Simulation summary

r2SCAN predicts that Sc2Zr4C3S3 (C2/c) has a nearest neighbours (Zr–C) of 2.31 Å, a nearest neighbours (Sc–C) of 2.34 Å and a nearest neighbours (Sc–S) of 2.63 Å.